Calculated properties

Formula  Symmetry  Method  States at the Fermi level [per eV per atom]
Cu5In  P4/mmm  r²SCAN  0.30
Cu$_4$InGa  F$\bar{4}$3m  r²SCAN  0.23